First-principles data

Within PBEsol ΔSCF on r²SCAN+rVV10 geometries, a surface O atom (bonded to H and Si, and to Hf of the adsorbate; donating an H bond to O; 2.7 Å below the adsorbate-free surface's top heavy atom; one of 2 alike) beside intact adsorbed HfBr4 on amorphous SiO2 with surface densities of 2.1 OSi(CH3)3 and 2.1 OH per nm² (coverage 0.69 per nm²) (remark: its lab check passed, but had no case like this; one small patch, and a learned potential made the glass; the surface is metastable, as it has a lower form) is found to have a binding energy Eb of the oxygen 1s level with respect to the vacuum level of the surface without adsorbates (calibrated to one measured line) of 538.03 eV and an O 1s binding energy shift relative to the substrate peak of 0.48 eV.
Within HSE06 ΔSCF on r²SCAN+rVV10 geometries, a surface O atom (bonded to H and 3 Al; donating an H bond to O; 0.1 Å above the adsorbate-free surface's top heavy atom) beside reacted acetic acid (split into C2H3O2 (on Al) and H (on O)) on bare, unpassivated (1-102) surface of the α polymorph of Al2O3 (coverage 0.82 per nm²) (remark: other products may be lower) is found to have a binding energy Eb of the oxygen 1s level with respect to the vacuum level of the surface without adsorbates (calibrated to one measured line) of 538.05 eV and an O 1s binding energy shift relative to the substrate peak of 2.14 eV.
A surface O atom (bonded to H and 2 Zr; donating an H bond to O; 0.2 Å below the adsorbate-free surface's top heavy atom) beside the adsorbed product of the step O-HfCl3* + H2O → O-HfCl2(OH)* + HCl (earlier: HfCl4 binds at O-H and loses Cl as HCl) on surface-hydroxylated m-ZrO2(001) (7.5 OH_br/nm²) (coverage 0.93 per nm²) was studied in r²SCAN ΔSCF on r²SCAN+rVV10 geometries (remark: its lab check passed, but had no case like this; the product may have lower forms), where its binding energy Eb of the oxygen 1s level with respect to the vacuum level of the surface without adsorbates (calibrated to one measured line) equals 536.08 eV, its O 1s binding energy shift relative to the substrate peak equals 1.06 eV, its initial-state term of ΔEB(O 1s) relative to the substrate line equals 0.17 eV and its final-state contribution to the O 1s core-level shift relative to the substrate peak equals 0.89 eV.
A surface O atom (bonded to 2 H and Hf; donating an H bond to O; 0.1 Å below the adsorbate-free surface's top heavy atom) beside reacted SiI4 (split into I3Si (on O) and I (on Hf)) on amorphous HfO2 with 6.7 OH groups/nm² (coverage 0.84 per nm²) was studied in PBEsol ΔSCF on r²SCAN+rVV10 geometries (remark: its lab check passed, but had no case like this; one small patch, and a learned potential made the glass; other products may be lower), where its binding energy Eb of the oxygen 1s level with respect to the vacuum level of the surface without adsorbates (calibrated to one measured line) equals 538.35 eV and its O 1s binding energy shift relative to the substrate peak equals 3.84 eV.